First-principles data

monoclinic VMgTlBr6 (space group C2) / r2SCAN+U+rVV10 / opposite-spin valence band edge below the VBM 0.01 eV / width of the fully spin-polarized energy window above the CBM 1.27 eV
K4Pu3SbS8 (space group R-3m) / r2SCAN+rVV10 / opposite-spin valence band edge below the VBM 0.98 eV / width of the fully spin-polarized energy window above the CBM 0.57 eV
monoclinic SnCrSr2O6 (space group C2/m) / r2SCAN+U / opposite-spin valence band edge below the VBM 0.60 eV / width of the fully spin-polarized energy window above the CBM 1.60 eV
Cr(NH3)4(OH)Cl2·2H2O (space group P-1) / r2SCAN+U+rVV10 / opposite-spin valence band edge below the VBM 0.72 eV / width of the fully spin-polarized energy window above the CBM 0.41 eV
orthorhombic HfPuLiS4 (space group Imma) / r²SCAN / opposite-spin valence band edge below the VBM 1.82 eV / width of the fully spin-polarized energy window above the CBM 0.19 eV
triclinic C32H24Cl2Cu2N4O6 (space group P-1) / r2SCAN+rVV10 / opposite-spin valence band edge below the VBM 0.18 eV / width of the fully spin-polarized energy window above the CBM 0.56 eV
La2MnGaO6 (space group P21/c) / r2SCAN+U / opposite-spin valence band edge below the VBM 1.56 eV / width of the fully spin-polarized energy window above the CBM 1.78 eV
monoclinic Sn2NpCl8 (space group C2/m) / r2SCAN+rVV10 / opposite-spin valence band edge below the VBM 0.31 eV / width of the fully spin-polarized energy window above the CBM 0.59 eV
orthorhombic WTl3Br8 (space group Cmc21) / r2SCAN+U+rVV10 / opposite-spin valence band edge below the VBM 0.13 eV / width of the fully spin-polarized energy window above the CBM 1.62 eV
Rb2LiVF6 (space group Fm-3m) / r2SCAN+U / opposite-spin valence band edge below the VBM 3.24 eV / width of the fully spin-polarized energy window above the CBM 1.24 eV
rhombohedral PuCd2MgO6 (space group R3) / r2SCAN+U / opposite-spin valence band edge below the VBM 0.49 eV / width of the fully spin-polarized energy window above the CBM 0.76 eV
rhombohedral Pu3ScLi4Se8 (space group R-3m) / r²SCAN / opposite-spin valence band edge below the VBM 1.12 eV / width of the fully spin-polarized energy window above the CBM 0.55 eV
orthorhombic Rb3EuB2O6 (space group Pnnm) / r²SCAN / opposite-spin valence band edge below the VBM 0.17 eV / width of the fully spin-polarized energy window above the CBM 3.28 eV
monoclinic CrInFeF6 (space group C2) / r2SCAN+U / opposite-spin valence band edge below the VBM 0.64 eV / width of the fully spin-polarized energy window above the CBM 0.83 eV
rhombohedral Mn3CrP6O24 (space group R3) / r2SCAN+U / opposite-spin valence band edge below the VBM 0.04 eV / width of the fully spin-polarized energy window above the CBM 1.11 eV
orthorhombic K3GdB2O6 (space group Pnnm) / r²SCAN / opposite-spin valence band edge below the VBM 0.00 eV / width of the fully spin-polarized energy window above the CBM 0.05 eV
monoclinic TiIn2Cl5 (space group Cm) / r2SCAN+U+rVV10 / opposite-spin valence band edge below the VBM 0.64 eV / width of the fully spin-polarized energy window above the CBM 0.58 eV
La7Mo7O30 (space group R-3) / r2SCAN+U / opposite-spin valence band edge below the VBM 1.76 eV / width of the fully spin-polarized energy window above the CBM 0.11 eV
Ba2Cu2NiF12 (space group P-1) / r2SCAN+U / opposite-spin valence band edge below the VBM 0.28 eV / width of the fully spin-polarized energy window above the CBM 4.33 eV
RbV(HPO3)2 (space group Cmc21) / r2SCAN+U / opposite-spin valence band edge below the VBM 1.63 eV / width of the fully spin-polarized energy window above the CBM 1.28 eV
CoMnGaO4 (space group P4122) / r2SCAN+U / opposite-spin valence band edge below the VBM 1.49 eV / width of the fully spin-polarized energy window above the CBM 1.64 eV
triclinic CuH8C10O4F6 (space group P-1) / r2SCAN+rVV10 / opposite-spin valence band edge below the VBM 0.33 eV / width of the fully spin-polarized energy window above the CBM 0.87 eV
orthorhombic C6H6N4NiS2 (space group P212121) / r2SCAN+rVV10 / opposite-spin valence band edge below the VBM 0.10 eV / width of the fully spin-polarized energy window above the CBM 2.06 eV
MgFe2NbO6 (space group P1) / r2SCAN+U / opposite-spin valence band edge below the VBM 1.03 eV / width of the fully spin-polarized energy window above the CBM 0.84 eV
Zn2CrSbO6 (space group P21/m) / r2SCAN+U / opposite-spin valence band edge below the VBM 0.93 eV / width of the fully spin-polarized energy window above the CBM 0.01 eV
rhombohedral V3CrGaSe8 (space group R3m) / r²SCAN / opposite-spin valence band edge below the VBM 0.33 eV / width of the fully spin-polarized energy window above the CBM 0.11 eV
RaCrF6 (space group C2/m) / r2SCAN+U / opposite-spin valence band edge below the VBM 1.27 eV / width of the fully spin-polarized energy window above the CBM 1.49 eV
triclinic C2H20CuLi2N6O22P6 (space group P-1) / r2SCAN+U+rVV10 / opposite-spin valence band edge below the VBM 0.08 eV / width of the fully spin-polarized energy window above the CBM 2.71 eV
cubic YbLiFr2Cl6 (space group Fm-3m) / r2SCAN+rVV10 / opposite-spin valence band edge below the VBM 0.08 eV / width of the fully spin-polarized energy window above the CBM 5.30 eV
trigonal PuLaKCl6 (space group P-31c) / r2SCAN+U / opposite-spin valence band edge below the VBM 4.75 eV / width of the fully spin-polarized energy window above the CBM 0.08 eV
triclinic AgBi6O20P4 (space group P-1) / r²SCAN / opposite-spin valence band edge below the VBM 0.24 eV / width of the fully spin-polarized energy window above the CBM 3.12 eV
Mn2P5O16 (space group P2/c) / r2SCAN+U / opposite-spin valence band edge below the VBM 1.61 eV / width of the fully spin-polarized energy window above the CBM 2.43 eV